Calculated properties

According to r2SCAN, YRhO<sub>3</sub> (space group Pnma) has an electron effective mass of 2.90 m_e.